Computed values

formula  space group  functional  result
LiNbCoAl  F-43m  PBEsol  hole effective mass (harmonic mean over directions) 0.358 m_e; G$_H$ 99.72 GPa; aggregate Young's modulus Y (VRH) 246.4 GPa; elastic constant C$_{11}$ 262.1 GPa; elastic constant C$_{12}$ 101.7 GPa
GaAl4P4As  I-4  GFN1-xTB (tight binding)  G$_H$ 36.44 GPa; aggregate Young's modulus Y (VRH) 92.99 GPa; elastic constant C$_{11}$ 110.0 GPa; elastic constant C$_{12}$ 44.45 GPa; elastic constant C$_{13}$ 52.95 GPa; elastic constant C$_{33}$ 102.2 GPa